Calculated properties

| formula | space group | case | theory | remark | result |
|---|---|---|---|---|---|
| NiCuRb2Cl6 | P-3m1, no. 164 | - | HSE12s | - | maximum local spin moment 1.727 μ_B |
| In4ZrTe4 | P-1 | +1% uniaxial strain along [001] | GGA-PBEsol | - | total energy per atom referenced to zero strain 0.423 meV/atom; uniaxial stress (tension positive) 0.450 GPa |
| Cd4SSe2Te | P4/mmm, no. 123 | 4.5 GPa | LAK | - | average DOS within approximately ±0.2 eV of the Fermi level 0.068 states/eV per atom |
| PbY2Si | Amm2, no. 38 | constrained to the Y2SiGe lattice | r²SCAN | - | average DOS within approximately ±0.2 eV of the Fermi level 0.413 states/eV per atom; mean magnitude of the group velocity on the Fermi surface 5.306 10⁵ m/s; Voigt–Reuss–Hill shear modulus 63.53 GPa; Hill-averaged Young's modulus 163.8 GPa; νH 0.289; polycrystalline longitudinal elastic wave velocity vl 5.259 km/s |
| SnGe2SiSe8 | P-4 | +0.5% biaxial strain in the (100) plane | MACE-MPA-0 (machine-learned potential) | - | total energy per atom referenced to zero strain 0.188 meV/atom; avg. in-plane stress (+ = tension) 0.201 GPa |
| Ca2CdPBi | Cmc21 | - | r²SCAN | - | photon energy at which the absorption coefficient reaches 10 μm⁻¹ 1.994 eV; reflectance R at λ = 589 nm 38.57 %; RI at 589 nm 4.194; k at 589 nm 0.575; RI at 193 nm 1.085; k at 193 nm 1.874 |
| ZnGeIn2O5 | P3m1 | - | rev-vdW-DF2 | without LO-TO splitting | highest phonon wavenumber at q = 0 (without LO–TO splitting) 492 cm^-1 |
| ordered Hg0.75Cd0.25S | Amm2, no. 38 | - | SOGGA11 | - | ΔEf -0.28 eV atom⁻¹ |